* Ca2V2O7 in No. 12: DFT (PBEsol) VRH shear modulus G 30.39 GPa, aggregate Young's modulus Y (VRH) 80.60 GPa, Poisson's ratio (Voigt–Reuss–Hill average) 0.326, polycrystalline longitudinal sound velocity 6.214 km/s, aggregate shear-wave velocity VS 3.156 km/s, θD from the mean sound velocity 431.4 K
* ordered In0.25Al0.75As(11-20) surface in No. 156, 6.1 Å thin film: r2SCAN meta-GGA γ_surf 0.72 J/m^2